Simulation summary

According to LAK on r²SCAN geometries, an In atom (with a share of the trapped electrons; neighbours O at 2.07, 2.12 and 2.23 Å; nearest metal Ga at 2.67 Å; 1.41 Å from the defect) at an O vacancy (charge 0; the missing O was bonded to 1 In, 1 Ga and 1 Zn; nearest metals In at 1.4 Å, Ga at 1.4 Å, Zn at 2.6 Å, Zn at 3.4 Å and Zn at 3.5 Å) in InGaZnO4 (amorphous, low density, 5.24 g/cm³) (remark: such values missed their lab check, which had only other elements; a learned potential made the glass) has a ¹¹⁵In quadrupolar coupling constant C_Q of 387 MHz and an asymmetry parameter of the nuclear quadrupole interaction of 0.88.
According to LAK on r²SCAN geometries, an In atom (bonded to 6 O; 3.61 Å from the defect) at an O vacancy holding two H (charge +2; as one H on metal and a hydroxyl; the missing O was bonded to 4 In; nearest metals In at 2.1 Å, In at 2.2 Å, In at 2.3 Å, In at 2.7 Å and In at 3.6 Å) in amorphous indium gallium zinc oxide with an atomic ratio of In:Ga:Zn = 4:1:1 (remark: such values missed their lab check, which had only other elements; a learned potential made the glass; includes a lasting rearrangement of the glass) has a ¹¹⁵In quadrupolar coupling constant C_Q of 179 MHz.
According to r²SCAN with semicore states, an In atom (bonded to 6 O at 2.10 to 2.32 Å) (the higher in coupling of 2 such) in amorphous indium gallium zinc oxide with an atomic ratio of In:Ga:Zn = 10:1:1 (quenched structure 2, no defects) (remark: such values missed their lab check, which had only other elements; a learned potential made the glass) has a ¹¹⁵In quadrupolar coupling constant C_Q of 150 MHz.
At the HSE06 on r²SCAN geometries level, an In atom (bonded to 5 O and 1 H; to 5 O without the defect; 1.92 Å from the defect) at interstitial H (charge -1; as H on metal; nearest metals In at 1.9 Å, In at 1.9 Å, In at 3.0 Å, In at 3.1 Å and In at 3.4 Å) in a-InZnO (In:Zn = 2:1) (remark: such values missed their lab check, which had only other elements; a learned potential made the glass; the structure isn't a minimum in HSE06; usually not the lowest form at this charge) shows a ¹¹⁵In quadrupolar coupling constant C_Q of 271 MHz.
According to r2SCAN, an In atom (bonded to 5 O; to 6 O without the defect; 3.78 Å from the defect) at an O vacancy holding one H (charge +1; as H on metal; the missing O was bonded to 3 In and 1 Ga; nearest metals Ga at 1.7 Å, In at 2.3 Å, In at 2.6 Å, In at 2.7 Å and In at 3.3 Å) in amorphous In-Ga-Zn oxide (In:Ga:Zn = 3:1:1) (remark: such values missed their lab check, which had only other elements; a learned potential made the glass) has a ¹¹⁵In quadrupolar coupling constant C_Q of 223 MHz and an asymmetry parameter of the nuclear quadrupole interaction of 0.71.
At the HSE06 on r²SCAN geometries level, an In atom (bonded to 6 O; 3.72 Å from the defect) at interstitial H (charge +1; as a hydroxyl; nearest metals Ga at 2.4 Å, In at 2.6 Å, In at 2.6 Å, Zn at 2.7 Å and In at 2.8 Å) in amorphous indium gallium zinc oxide with an atomic ratio of In:Ga:Zn = 3:1:2 (remark: such values missed their lab check, which had only other elements; a learned potential made the glass) shows a ¹¹⁵In quadrupolar coupling constant C_Q of 273 MHz.
At the LAK on r²SCAN geometries level, an In atom (bonded to 5 O; 3.48 Å from the defect) at an O vacancy holding two H (charge 0; as two H on metals; the missing O was bonded to 4 In; nearest metals In at 2.0 Å, In at 2.1 Å, In at 2.9 Å, In at 3.2 Å and In at 3.6 Å) in am-In2O3 (remark: such values missed their lab check, which had only other elements; a learned potential made the glass; the structure isn't a minimum in HSE06) shows a ¹¹⁵In quadrupolar coupling constant C_Q of -146 MHz.
According to HSE06 on r²SCAN geometries, an In atom (bonded to 6 O at 2.17 to 2.24 Å) in a-InGaO (In:Ga = 1:1) (quenched structure 3, no defects) (remark: such values missed their lab check, which had only other elements; a learned potential made the glass; the sign means little, as η is near 1) has a ¹¹⁵In quadrupolar coupling constant C_Q of -148 MHz.
According to r2SCAN, an In atom (with a share of the trapped electrons; neighbours O at 2.14, 2.28 and 2.50 Å; nearest metal Zn at 2.94 Å; 2.51 Å from the defect) at an O vacancy holding one H (charge -1; as H on metal; the missing O was bonded to 1 In, 1 Ga and 1 Zn; nearest metals Ga at 1.8 Å, Zn at 2.0 Å, In at 2.5 Å, Zn at 3.0 Å and Zn at 3.3 Å) in amorphous indium gallium zinc oxide with an atomic ratio of In:Ga:Zn = 2:1:2 (remark: such values missed their lab check, which had only other elements; a learned potential made the glass; it may ionize in a larger cell; metals trap two of the electrons, and in HSE06 such forms are almost never as stable as charge +1; includes a lasting rearrangement of the glass) has a ¹¹⁵In quadrupolar coupling constant C_Q of -283 MHz and an asymmetry parameter of the nuclear quadrupole interaction of 0.89.
According to HSE06 on r²SCAN geometries, an In atom (bonded to 5 O; to 6 O without the defect; 2.10 Å from the defect) at an O vacancy (charge +2; the missing O was bonded to 2 In and 2 Zn; nearest metals In at 2.1 Å, Zn at 2.6 Å, Zn at 2.6 Å, In at 2.7 Å and Zn at 3.2 Å) in a-InZnO (In:Zn = 1:3) (remark: such values missed their lab check, which had only other elements; a learned potential made the glass; includes a lasting rearrangement of the glass) has a ¹¹⁵In quadrupolar coupling constant C_Q of -291 MHz.
According to HSE06 on r²SCAN geometries, an In atom (bonded to 6 O at 2.05 to 2.36 Å) in amorphous indium gallium zinc oxide with an atomic ratio of In:Ga:Zn = 2:2:1 (quenched structure 4, no defects) (remark: such values missed their lab check, which had only other elements; a learned potential made the glass) has a ¹¹⁵In quadrupolar coupling constant C_Q of 80 MHz.
At the r2SCAN level, an In atom (bonded to 6 O; 3.98 Å from the defect) at interstitial H (charge -1; as a hydroxyl; nearest metals Ga at 2.4 Å, In at 2.4 Å, Ga at 2.4 Å, In at 2.7 Å and Ga at 2.7 Å) in amorphous In-Ga oxide (In:Ga = 2:1) (remark: such values missed their lab check, which had only other elements; a learned potential made the glass; the structure isn't a minimum in HSE06; metals trap two of the electrons, and in HSE06 such forms are almost never as stable as charge +1) shows a ¹¹⁵In quadrupolar coupling constant C_Q of -86 MHz and an asymmetry parameter of the nuclear quadrupole interaction of 0.54.
According to LAK on r²SCAN geometries, an In atom (bonded to 5 O at 2.09 to 2.21 Å) in amorphous In-Ga oxide (In:Ga = 1:2) (defect-free, quenched sample 2) (remark: such values missed their lab check, which had only other elements; a learned potential made the glass) has a ¹¹⁵In quadrupolar coupling constant C_Q of 120 MHz.
According to HSE06 on r²SCAN geometries, an In atom (bonded to 4 O; to 5 O without the defect; 3.36 Å from the defect) at an O vacancy (charge +2; the missing O was bonded to 1 In, 1 Ga and 1 Zn; nearest metals In at 2.4 Å, Zn at 2.4 Å, Ga at 3.2 Å, Ga at 3.3 Å and In at 3.4 Å) in amorphous indium gallium zinc oxide with an atomic ratio of In:Ga:Zn = 1:3:2 (remark: such values missed their lab check, which had only other elements; a learned potential made the glass; includes a lasting rearrangement of the glass) has a ¹¹⁵In quadrupolar coupling constant C_Q of -282 MHz.
At the r2SCAN level, an In atom (bonded to 6 O at 2.11 to 2.32 Å) in amorphous indium gallium zinc oxide with an atomic ratio of In:Ga:Zn = 5:1:3 (quenched structure 2, no defects) (remark: such values missed their lab check, which had only other elements; a learned potential made the glass) shows a ¹¹⁵In quadrupolar coupling constant C_Q of 194 MHz and an asymmetry parameter of the nuclear quadrupole interaction of 0.67.
At the LAK on r²SCAN geometries level, an In atom (bonded to 6 O; 3.92 Å from the defect) at interstitial H (charge -1; as a hydroxyl; nearest metals Ga at 2.4 Å, In at 2.5 Å, In at 2.6 Å, Zn at 2.7 Å and In at 3.0 Å) in amorphous In-Ga-Zn oxide (In:Ga:Zn = 2:1:1) (remark: such values missed their lab check, which had only other elements; a learned potential made the glass; it may ionize in a larger cell; metals trap two of the electrons, and in HSE06 such forms are almost never as stable as charge +1) shows a ¹¹⁵In quadrupolar coupling constant C_Q of -223 MHz.
According to LAK on r²SCAN geometries, an In atom (bonded to 6 O; 2.71 Å from the defect) at interstitial H (charge -1; as a hydroxyl; nearest metals In at 2.6 Å, In at 2.7 Å, In at 2.8 Å, In at 2.8 Å and Zn at 3.1 Å) in amorphous indium gallium zinc oxide with an atomic ratio of In:Ga:Zn = 4:2:3 (remark: such values missed their lab check, which had only other elements; a learned potential made the glass; it may ionize in a larger cell; metals trap two of the electrons, and in HSE06 such forms are almost never as stable as charge +1; includes a lasting rearrangement of the glass) has a ¹¹⁵In quadrupolar coupling constant C_Q of 69 MHz.
At the HSE06 on r²SCAN geometries level, an In atom (with a share of the trapped electrons; neighbours O at 2.13, 2.18, 2.22 and 2.25 Å; nearest metal Ga at 2.86 Å; 1.76 Å from the defect) at an O vacancy (charge 0; the missing O was bonded to 1 In, 1 Ga and 1 Zn; nearest metals Ga at 1.4 Å, In at 1.8 Å, Zn at 2.4 Å, Zn at 3.2 Å and Zn at 3.3 Å) in amorphous In-Ga-Zn oxide (In:Ga:Zn = 1:1:2) (remark: such values missed their lab check, which had only other elements; a learned potential made the glass) shows a ¹¹⁵In quadrupolar coupling constant C_Q of 355 MHz and an asymmetry parameter of the nuclear quadrupole interaction of 0.20.
According to r2SCAN, an In atom (neighbours O at 2.07, 2.12, 2.13, 2.14, 2.26 and 2.64 Å; nearest metal Ga at 3.03 Å; 2.43 Å from the defect) at interstitial H (charge +1; as a hydroxyl; nearest metals In at 2.4 Å, Ga at 2.5 Å, In at 2.6 Å, Ga at 3.0 Å and Ga at 3.4 Å) in a-InGaO (In:Ga = 1:5) (remark: such values missed their lab check, which had only other elements; a learned potential made the glass) has a ¹¹⁵In quadrupolar coupling constant C_Q of 357 MHz and an asymmetry parameter of the nuclear quadrupole interaction of 0.24.